Calculations on YSc2SnC (P4/mmm) with DFT-HSE06 yield a stiffness matrix element C33 of 217.5 GPa, a stiffness matrix element C44 of 69.11 GPa, a Poisson's ratio from the Hill-averaged bulk and shear moduli of 0.181, an isotropic aggregate VP of 6.391 km/s, a polycrystalline transverse sound velocity of 3.988 km/s and an elastic-constant Debye temperature TD of 481.6 K. With MACE-MPA-0 (machine-learned potential), we obtain for tetragonal Ni4Cu3Zn (I4/mmm) (ε_biax = -2.4% in the (100) plane) a mean atomic volume of 11.2 Å3/atom. With BEEF-vdW, we obtain for Fe2Pt7 (P-31m) (+1.5% uniaxial strain along [0001], other dimensions held) a magnetization M of 0.97 μB/atom. Calculations on tetragonal Ru2NiSn (P4/mmm) with DFT-r2SCAN yield an enthalpy of formation of 0.12 eV/atom. With PET-OMat-S (machine-learned potential), we obtain for rhombohedral AlB6As7 (R3) a stiffness matrix element C44 of 84.73 GPa, a Poisson's ratio from the Hill-averaged bulk and shear moduli of 0.179, an empirically predicted hardness HV of 14.11 GPa, an isotropic aggregate VP of 7.049 km/s, a polycrystalline transverse sound velocity of 4.410 km/s and an elastic-constant Debye temperature TD of 583.7 K. Calculations on orthorhombic Ta3ZnN (Cmcm) (under 4 GPa) with r²SCAN+SOC yield a density of electronic states g(E) within roughly 0.2 eV on either side of the Fermi level of 0.317 states/eV per atom. Calculations on monoclinic Hf4Pt3Co (Pm) with SevenNet-0 (machine-learned potential) (remark: without LO-TO splitting) yield a highest optical phonon frequency at Γ of 182 cm-1. Calculations on monoclinic carbon (C) (C2/m) (+1% [100] uniaxial strain, lateral dimensions fixed) with vdW-DF2 yield a calculated bandgap of 3.83 eV. Experimentally, unstrained C (diamond, Fd-3m) has a band gap of 5.4 eV (300 K). Calculations on tetragonal LaAg6Si2 (P4/mmm) with DFT-r2SCAN yield a calculated bandgap of 0.00 eV. With DFT-PBEsol, we obtain for CrAg5 (Cmmm) (spins parallel) a magnetization M of 0.71 μB/atom. Calculations on triclinic CuS2C2O6H6 (P-1) with DFT-r2SCAN (remark: doubtful: it includes the strain energy of another functional's geometry) yield an enthalpy of formation of -0.76 eV/atom. Calculations on C20H14N4 (P-1) (at 6 GPa) with HSE06+D3 yield a calculated bandgap of 2.41 eV. With r²SCANh, we obtain for rhombohedral Y2SeH4 (R-3m) a calculated smallest valence-to-conduction band gap at the same k-point of 2.337 eV. Calculations on tetragonal Sr2RhCdN (P4/mmm) with PBEsol+SOC yield a density of electronic states g(E) within roughly 0.2 eV on either side of the Fermi level of 0.394 states/eV per atom. Calculations on orthorhombic Ta5WNb6 (Immm) with DFT-r2SCAN yield a mean atomic volume of 17.8 Å3/atom. Calculations on rhombohedral GaAl3BSb5 (R3m) with DFT-HSE06 (remark: doubtful: it includes the strain energy of another functional's geometry) yield an enthalpy of formation of -0.03 eV/atom.